First-principles data

At the GGA-PBE level, WMoB4 (P63mc) (remark: doubtful: it includes the strain energy of another functional's geometry) shows a ΔE relative to the P-3m1 ordered structure (14% unlike pairs) of -0.424 meV atom⁻¹.